First-principles data

| compound | space group | case | functional | remark | result | measured |
|---|---|---|---|---|---|---|
| LuAl2N3 | Imm2 | - | DFT-HSE06 | - | electron band mass 0.47 m_e | - |
| ordered Al$_{0.25}$Ga$_{0.75}$O | C2 | - | DFT-r2SCAN | - | largest normal-mode wavenumber at the simulation cell's Brillouin-zone center 697.3 cm⁻¹; mixing energy relative to GaO and AlO in the Immm structure -29.56 meV per atom | - |
| Br$_3$Cl$_2$H$_3$ILi$_3$ | Cm | - | DFT-HSE06 | - | calculated band gap 5.5 eV | - |
| Cl$_6$Fr$_2$Ti | Fm$\bar{3}$m | - | DFT-PBEsol | - | formation enthalpy -1.9 eV per atom | - |
| Cs3PO2S2 | Imm2 | - | PBEsol+U | - | direction-averaged hole mass m$_h$ (harmonic mean) 1.387 m_e | - |
| Sb$_4$Se$_3$ | R$\bar{3}$m | at a pressure of 1 GPa | PET-OMat-S+D3(BJ) (machine-learned potential) | without LO-TO splitting | highest phonon wavenumber at q = 0 (without LO–TO splitting) 192 cm⁻¹ | - |
| Bi$_2$Ru$_3$Ti$_2$ | R3m | - | mTASK | - | electron band mass 0.48 m_e | - |
| NbTa2C2 | R-3m | - | RPA@r2SCAN | - | formation enthalpy -0.7 eV per atom | - |
| Na$_2$SbSe$_4$Y | P2/m | - | DFT (LDA) | - | electron band mass 0.21 m_e | - |
| Br$_2$Cs$_3$F | P$\bar{3}$m1 | - | DFT-r2SCAN | - | electron band mass 0.40 m_e | - |
| Bi$_2$CsMg$_2$Na | P4mm | - | PET-OMat-S (machine-learned potential) | - | bulk modulus K 12 GPa | - |
| ordered Si$_{0.5}$Sn$_{0.5}$ | P6$_3$mc | - | DFT-PBEsol | doubtful | average lattice thermal conductivity at 300 K 60.74 W m-1 K-1; lattice thermal conductivity perpendicular to the c axis at 300 K 64.19 W m-1 K-1; κ$_L$,c(300 K) 53.86 W m-1 K-1; orientation-averaged phonon thermal conductivity at 300 K for isotopically pure material 70.95 W m-1 K-1 | - |
| AlRu$_2$Ta | Fm$\bar{3}$m | at the lattice parameters of TaCo$_2$Al | BLYP | without LO-TO splitting | highest phonon wavenumber at q = 0 (without LO–TO splitting) 332 cm⁻¹ | - |
| Al5P2As2Sb | R3m | - | r2SCAN+SOC | - | average volume per atom 23 Å³/atom | - |
| O$_6$P$_2$Pd | Pmna | - | MACE-MPA-0 (machine-learned potential) | - | minimum optical phonon frequency ω$_{min}$ at the Γ point (imaginary modes negative) 50.49 cm⁻¹ | - |
| C$_2$N$_2$NbTi$_3$ | Cmmm | - | optB88-vdW | - | electronic density of states near the Fermi level (within about 0.2 eV) 0.379 states/eV per atom | - |
| IrO2 | P42/mnm | -3% uniaxial strain along [001] | DFT-r2SCAN | - | electrical resistivity at 300 K 9 μΩ cm | unstrained IrO2 (P42/mnm): resistivity 50 μΩ cm (300 K) |
| HgZnSeS | Cc | -2.4% uniaxial strain along [010] | Stillinger-Weber (force field) | without LO-TO splitting | highest phonon wavenumber at q = 0 (without LO–TO splitting) 434 cm⁻¹ | - |
| Ba2N2Br | C2/c | -0.8% uniaxial strain along [100] | DFT-HSE06 | - | electronic density of states near the Fermi level (within about 0.2 eV) 0.158 states/eV per atom; strain energy 0.235 meV per atom; uniaxial stress (tension positive) -0.373 GPa | - |
| Ge$_2$MgO$_6$Zn | R3 | - | DFT-PBEsol | - | Voigt–Reuss–Hill shear modulus 81.28 GPa; E$_{Hill}$ 211.8 GPa; largest normal-mode wavenumber at the simulation cell's Brillouin-zone center 680.9 cm⁻¹; mixing energy relative to MgGeO$_3$ and ZnGeO$_3$ in the R$\bar{3}$ structure -4.132 meV per atom; ν$_H$ 0.303; v$_L$ (polycrystal) 7.184 km s⁻¹ | - |
| Y2ScInO | P4/mmm | - | MACE-MPA-0 (machine-learned potential) | - | average volume per atom 21 Å³/atom | - |
| Ga4Al3PAs6 | R3m | -1.5% uniaxial strain along [0001] | DFT-PBEsol | - | strain energy 2.084 meV per atom; uniaxial stress (tension positive) -1.987 GPa | - |
| Cl$_3$IPt | C2/m | biaxially strained by +1.2% in the (001) plane | LC-ωPBE+SOC | - | calculated band gap 5.9 eV | - |
| Ba$_3$Bi$_2$ | P$\bar{3}$m1 | - | PBEsol+U | - | average volume per atom 45 Å³/atom | - |